{"compound": "amorphous HfO₂ film surface with an areal OH density of 6.7/nm²", "system": "full inhibitor layer of CF3COOH (bound by CF3COOH + OH* → C2O2F3* + H2O), inhibitor coverage 4.2 nm⁻² (molecules), 1.19 nm² cell", "method": "r2SCAN+rVV10", "remark": "one patch of a glass that a learned potential made", "mean O–Hf bond distance between adsorbate and surface [Å]": 2.32, "mean C–Hf bond distance between adsorbate and surface [Å]": 2.66, "average Bader charge on each molecule's largest adsorbed fragment [e]": -0.78, "shift in the slab cell's dipole moment on inhibitor coverage, relative to the uninhibited surface (positive end towards vacuum counted as positive) [e Å]": -0.72}